Calculated properties

Calculations on tetragonal NaBeP (space group P4/nmm) with TASK yield a theoretical excess of the least direct gap over the band gap in TASK of 0.08 eV. With TASK, we obtain for rhombohedral InGeSe (space group R-3m) a theoretical excess of the least direct gap over the band gap in TASK of 0.00 eV. Calculations on trigonal NaLi2YP2 (space group P-3m1) with TASK yield a theoretical excess of the least direct gap over the band gap in TASK of 1.03 eV. Calculations on trigonal WAs2Te2 (space group P3m1) with TASK yield a theoretical excess of the least direct gap over the band gap in TASK of 0.19 eV. With TASK, we obtain for RbBaTiTaO6 (space group P3m1) a theoretical excess of the least direct gap over the band gap in TASK of 0.00 eV. With TASK, we obtain for Li6Mg2SnSe6 (space group R-3) a theoretical excess of the least direct gap over the band gap in TASK of 0.19 eV. Calculations on Zn2NF (space group Pna21) with TASK yield a theoretical excess of the least direct gap over the band gap in TASK of 0.00 eV. With TASK, we obtain for hexagonal MgSi2C2 (space group P-6m2) a theoretical excess of the least direct gap over the band gap in TASK of 1.98 eV. Calculations on CdZnSnTe4 (space group I-4) with TASK yield a theoretical excess of the least direct gap over the band gap in TASK of 0.07 eV. With TASK, we obtain for trigonal AlAsO4 (space group P3221) a theoretical excess of the least direct gap over the band gap in TASK of 0.05 eV. Calculations on Be2GeSiN4 (space group I-4) with TASK yield a theoretical excess of the least direct gap over the band gap in TASK of 0.13 eV. Calculations on orthorhombic Ca7ZrN6 (space group Ibam) with TASK yield a theoretical excess of the least direct gap over the band gap in TASK of 0.07 eV.